Calculated properties

rhombohedral Fe2Ni2In (space group R-3m, #166)
functional: SevenNet-0 (machine-learned potential)
elastic stiffness coefficient c44: 31.44 GPa
Hill-averaged Poisson ratio: 0.430
polycrystalline longitudinal elastic wave velocity v_l: 4.409 km s⁻¹
shear sound speed (polycrystalline): 1.544 km s⁻¹
Debye temperature (elastic): 220.8 K

tetragonal PdNiIn2 (space group P4/mmm, #123)
functional: PET-OMat-S (machine-learned potential)
elastic stiffness coefficient c44: 50.78 GPa
Hill-averaged Poisson ratio: 0.361
polycrystalline longitudinal elastic wave velocity v_l: 3.974 km s⁻¹
shear sound speed (polycrystalline): 1.854 km s⁻¹
Debye temperature (elastic): 242.5 K

tetragonal LaNiN (space group P42/mmc, #131)
functional: MACE-MPA-0 (machine-learned potential)
elastic stiffness coefficient c44: 26.55 GPa
Hill-averaged Poisson ratio: 0.346
polycrystalline longitudinal elastic wave velocity v_l: 4.783 km s⁻¹
shear sound speed (polycrystalline): 2.323 km s⁻¹
Debye temperature (elastic): 304.4 K

tetragonal ordered Hg0.75Zn0.25Te (space group I-42m, #121)
functional: PBEsol
elastic stiffness coefficient c44: 23.03 GPa
Hill-averaged Poisson ratio: 0.336
polycrystalline longitudinal elastic wave velocity v_l: 2.958 km s⁻¹
shear sound speed (polycrystalline): 1.469 km s⁻¹
Debye temperature (elastic): 153.5 K

tetragonal Mg5Pd (space group P4/mmm, #123)
functional: EAM (force field)
remark: doubtful: it relaxed to a cell whose proportions differ from the given one's by over 8%
elastic stiffness coefficient c44: 27.24 GPa
Hill-averaged Poisson ratio: 0.309
polycrystalline longitudinal elastic wave velocity v_l: 4.862 km s⁻¹
shear sound speed (polycrystalline): 2.554 km s⁻¹
Debye temperature (elastic): 307.3 K

Ca4CuZn (space group P4/mmm)
functional: PET-OMat-S (machine-learned potential)
elastic stiffness coefficient c44: 16.44 GPa
Hill-averaged Poisson ratio: 0.248
polycrystalline longitudinal elastic wave velocity v_l: 4.084 km s⁻¹
shear sound speed (polycrystalline): 2.363 km s⁻¹
Debye temperature (elastic): 252.9 K

Co5Al4Sn (space group P4/mmm)
functional: MACE-MPA-0 (machine-learned potential)
elastic stiffness coefficient c44: 108.2 GPa
Hill-averaged Poisson ratio: 0.286
polycrystalline longitudinal elastic wave velocity v_l: 6.522 km s⁻¹
shear sound speed (polycrystalline): 3.570 km s⁻¹
Debye temperature (elastic): 514.2 K

tetragonal Hg6S3Se2Te (space group P-4m2, #115)
functional: Stillinger-Weber (force field)
elastic stiffness coefficient c44: 24.40 GPa
Hill-averaged Poisson ratio: 0.347
polycrystalline longitudinal elastic wave velocity v_l: 3.197 km s⁻¹
shear sound speed (polycrystalline): 1.547 km s⁻¹
Debye temperature (elastic): 171.8 K

tetragonal CdIn2GeSb4 (space group I-42m, #121)
functional: PET-OMat-S+D3(BJ) (machine-learned potential)
elastic stiffness coefficient c44: 20.09 GPa
maximum zone-centre vibrational frequency of the computational cell: 208.8 cm-1
Hill-averaged Poisson ratio: 0.346
polycrystalline longitudinal elastic wave velocity v_l: 3.340 km s⁻¹
shear sound speed (polycrystalline): 1.620 km s⁻¹
Debye temperature (elastic): 168.5 K

hexagonal Ti4SnN2O (space group P-6m2, #187)
functional: PET-OMat-S (machine-learned potential)
elastic stiffness coefficient c44: 105.1 GPa
Hill-averaged Poisson ratio: 0.275
polycrystalline longitudinal elastic wave velocity v_l: 7.076 km s⁻¹
shear sound speed (polycrystalline): 3.942 km s⁻¹
Debye temperature (elastic): 568.7 K

rhombohedral Pt2Cu3 (space group R-3m, #166)
functional: MEAM (force field)
elastic stiffness coefficient c44: 41.04 GPa
Hill-averaged Poisson ratio: 0.371
polycrystalline longitudinal elastic wave velocity v_l: 4.244 km s⁻¹
shear sound speed (polycrystalline): 1.922 km s⁻¹
Debye temperature (elastic): 271.1 K

Mg3HgSe2Te2 (space group P3m1)
functional: PET-OMat-S (machine-learned potential)
elastic stiffness coefficient c44: 11.47 GPa
Hill-averaged Poisson ratio: 0.343
polycrystalline longitudinal elastic wave velocity v_l: 3.485 km s⁻¹
shear sound speed (polycrystalline): 1.704 km s⁻¹
Debye temperature (elastic): 180.9 K

tetragonal NbRhAl2 (space group P4/mmm, #123)
functional: PET-OMAD-S (machine-learned potential)
elastic stiffness coefficient c44: 114.5 GPa
Hill-averaged Poisson ratio: 0.288
polycrystalline longitudinal elastic wave velocity v_l: 6.201 km s⁻¹
shear sound speed (polycrystalline): 3.381 km s⁻¹
Debye temperature (elastic): 457.7 K

rhombohedral Ga7P3As3Sb (space group R3m, #160)
functional: PBEsol
elastic stiffness coefficient c44: 38.17 GPa
Hill-averaged Poisson ratio: 0.252
empirical Vickers hardness estimate: 6.347 GPa
polycrystalline longitudinal elastic wave velocity v_l: 5.070 km s⁻¹
shear sound speed (polycrystalline): 2.921 km s⁻¹
Debye temperature (elastic): 342.9 K

tetragonal Ti2NiGa (space group P4/mmm, #123)
functional: HSE06
elastic stiffness coefficient c44: 83.79 GPa

NiAlCu2 (space group I-4m2)
functional: EAM (force field)
elastic stiffness coefficient c44: 47.26 GPa
Hill-averaged Poisson ratio: 0.367
polycrystalline longitudinal elastic wave velocity v_l: 3.916 km s⁻¹
shear sound speed (polycrystalline): 1.793 km s⁻¹
Debye temperature (elastic): 256.2 K

tetragonal Ni5GaAs (space group P4/mmm, #123)
functional: SevenNet-l3i5 (machine-learned potential)
elastic stiffness coefficient c44: 72.96 GPa
Hill-averaged Poisson ratio: 0.367
polycrystalline longitudinal elastic wave velocity v_l: 5.238 km s⁻¹
shear sound speed (polycrystalline): 2.403 km s⁻¹
Debye temperature (elastic): 348.9 K

cubic ScPtCo4 (space group F-43m, #216)
functional: PBEsol
elastic stiffness coefficient c44: 89.92 GPa
max. atomic spin moment m_s: 1.611 μ_B
Hill-averaged Poisson ratio: 0.320
polycrystalline longitudinal elastic wave velocity v_l: 5.467 km s⁻¹
shear sound speed (polycrystalline): 2.813 km s⁻¹
Debye temperature (elastic): 403.8 K

trigonal Rh3CoGa2 (space group P-3m1, #164)
functional: PET-OMat-S (machine-learned potential)
elastic stiffness coefficient c44: 59.98 GPa
Hill-averaged Poisson ratio: 0.341
polycrystalline longitudinal elastic wave velocity v_l: 5.132 km s⁻¹
shear sound speed (polycrystalline): 2.524 km s⁻¹
Debye temperature (elastic): 353.3 K

trigonal In5AlSb3As3 (space group P3m1, #156)
functional: PET-OMat-S (machine-learned potential)
elastic stiffness coefficient c44: 19.03 GPa
Hill-averaged Poisson ratio: 0.292
empirical Vickers hardness estimate: 3.078 GPa
polycrystalline longitudinal elastic wave velocity v_l: 3.668 km s⁻¹
shear sound speed (polycrystalline): 1.987 km s⁻¹
Debye temperature (elastic): 208.1 K

MgSnCl6 (space group R-3)
functional: PET-MAD-S 1.6 (machine-learned potential)
elastic stiffness coefficient c44: 27.48 GPa
Hill-averaged Poisson ratio: 0.205
polycrystalline longitudinal elastic wave velocity v_l: 4.431 km s⁻¹
shear sound speed (polycrystalline): 2.698 km s⁻¹
Debye temperature (elastic): 309.5 K

SrNiGaGe2 (space group I4mm)
functional: MACE-MPA-0 (machine-learned potential)
elastic stiffness coefficient c44: 40.74 GPa
Hill-averaged Poisson ratio: 0.269
polycrystalline longitudinal elastic wave velocity v_l: 4.371 km s⁻¹
shear sound speed (polycrystalline): 2.459 km s⁻¹
Debye temperature (elastic): 302.3 K

Ba2Zn2OSe2F2 (space group I4/mmm)
functional: SevenNet-l3i5 (machine-learned potential)
elastic stiffness coefficient c44: 19.02 GPa
Hill-averaged Poisson ratio: 0.354
polycrystalline longitudinal elastic wave velocity v_l: 4.071 km s⁻¹
shear sound speed (polycrystalline): 1.936 km s⁻¹
Debye temperature (elastic): 238.8 K

cubic Na3LuO3 (space group Pm-3m, #221)
functional: PBEsol
elastic stiffness coefficient c44: 52.40 GPa
Hill-averaged Poisson ratio: 0.226
polycrystalline longitudinal elastic wave velocity v_l: 5.911 km s⁻¹
shear sound speed (polycrystalline): 3.518 km s⁻¹
Debye temperature (elastic): 484.1 K